O2Sm2Te in I4/mmm | r2SCAN (remark: 4f moments left out) | net magnetic moment μ: 0.00 Bohr magnetons per atom
MgO3Se in Pnma | r2SCAN+rVV10 | net magnetic moment μ: 0.00 Bohr magnetons per atom
FeLa2O6V in P2_1/c | r2SCAN+U | net magnetic moment μ: 0.30 Bohr magnetons per atom
AsLaTe in P2_1/m | r2SCAN+D4 | net magnetic moment μ: 0.00 Bohr magnetons per atom
Pd3Al7 in Im-3m | r2SCAN | net magnetic moment μ: 0.00 Bohr magnetons per atom
O3Ti2 in C2/m | r2SCAN+rVV10 | net magnetic moment μ: 0.00 Bohr magnetons per atom
As2Li4Zn in Pmn2_1 | r2SCAN+rVV10 | net magnetic moment μ: 0.00 Bohr magnetons per atom
Cl4PdTl2 in P4/mmm | r2SCAN | net magnetic moment μ: 0.00 Bohr magnetons per atom
Cs2Li6SeS3 in Cm | r2SCAN+rVV10 | net magnetic moment μ: 0.00 Bohr magnetons per atom
AsClSr2 in R-3m | r2SCAN | net magnetic moment μ: 0.00 Bohr magnetons per atom
OsSc2Zn in Fm-3m | r2SCAN | net magnetic moment μ: 0.00 Bohr magnetons per atom
Cl2Li5N in P-6m2 | r2SCAN | net magnetic moment μ: 0.00 Bohr magnetons per atom